Simulation summary

IrCo4Si10 (C2/m, monoclinic) | MACE-MPA-0 (machine-learned potential) | G_H 54.05 GPa | aggregate Young's modulus Y (VRH) 147.3 GPa
ScInCu2O4 (P-3m1, trigonal) | PBEsol | G_H 41.86 GPa | aggregate Young's modulus Y (VRH) 114.3 GPa | C11 196.8 GPa | C12 75.40 GPa | C13 109.5 GPa
MgO (P42/mnm, tetragonal) | SevenNet-0 (machine-learned potential) | G_H 36.02 GPa | aggregate Young's modulus Y (VRH) 96.70 GPa | total energy per atom referenced to the wurtzite (B4) structure 22.29 meV/atom | Poisson's ratio ν_H in the Hill approximation 0.342 [experiment: MgO (Fm-3m): shear modulus = 129 GPa (isotropic-solid value), Young's modulus = 310 GPa (ceramic, typical value); MgO (cubic, Fm-3m): Poisson's ratio = 0.18]
OsMnCoSi (F-43m) | MACE-MPA-0 (machine-learned potential) | G_H 98.50 GPa | aggregate Young's modulus Y (VRH) 256.9 GPa | C11 311.6 GPa | C12 172.3 GPa | C44 124.3 GPa | Poisson's ratio ν_H in the Hill approximation 0.304
SnSi3 (R-3m, rhombohedral), on the lattice of GeSi3 | MACE-MPA-0 (machine-learned potential) | G_H 22.12 GPa | aggregate Young's modulus Y (VRH) 62.46 GPa | C11 162.6 GPa | C12 114.0 GPa | C13 92.88 GPa | C33 146.9 GPa
TiN (Fm-3m), on the lattice of VN | MACE-MPA-0 (machine-learned potential) | G_H 260.0 GPa | aggregate Young's modulus Y (VRH) 666.1 GPa | C11 1043 GPa | C12 239.8 GPa | C44 193.0 GPa | Poisson's ratio ν_H in the Hill approximation 0.281 [experiment: unstrained TiN (Fm-3m): shear modulus = 210 GPa (polycrystal, 298 K), Young's modulus = 450 GPa (298 K), Poisson's ratio = 0.23 (298 K); unstrained TiN (cubic, Fm-3m): C11 = 631 GPa, C12 = 165 GPa, C44 = 163 GPa]
SnS (Fm-3m), on the lattice of PbS | LDA | G_H 32.17 GPa | aggregate Young's modulus Y (VRH) 78.93 GPa | C11 119.8 GPa | C12 12.24 GPa | C44 22.50 GPa | Poisson's ratio ν_H in the Hill approximation 0.227 [experiment: unstrained SnS (Pnma): shear modulus = 14.5 GPa (ultrasonic pulse echo), Young's modulus = 39.6 GPa (ultrasonic pulse echo), Poisson's ratio = 0.37 (ultrasonic pulse echo)]
Al2AsP (P3m1, trigonal) | PBE | G_H 41.97 GPa | aggregate Young's modulus Y (VRH) 106.0 GPa | C11 136.6 GPa | C12 50.37 GPa | C13 35.74 GPa
AlIn2N3 (I-4m2, tetragonal) | PBE+D3 | G_H 62.41 GPa | aggregate Young's modulus Y (VRH) 163.3 GPa | C11 249.0 GPa | C12 57.78 GPa | C13 119.7 GPa
PtPdCo2 (Pmmm) | PET-OMat-S (machine-learned potential) | G_H 88.79 GPa | aggregate Young's modulus Y (VRH) 222.2 GPa | Poisson's ratio ν_H in the Hill approximation 0.251 | polycrystalline longitudinal elastic wave velocity v_l 4.531 km/s | aggregate shear-wave velocity V_S 2.611 km/s | Debye temperature from elastic constants 363.7 K
LiCa2Ga (Fm-3m) | MACE-MPA-0 (machine-learned potential) | G_H 20.15 GPa | aggregate Young's modulus Y (VRH) 47.84 GPa | C11 43.40 GPa | C12 16.51 GPa | C44 26.43 GPa | Poisson's ratio ν_H in the Hill approximation 0.187
Zr2CaBaO6 (P4/mmm, tetragonal) | rigid-ion Morse (force field) | G_H 97.54 GPa | aggregate Young's modulus Y (VRH) 248.4 GPa | C11 398.0 GPa | C12 77.36 GPa | C13 72.56 GPa | C33 400.7 GPa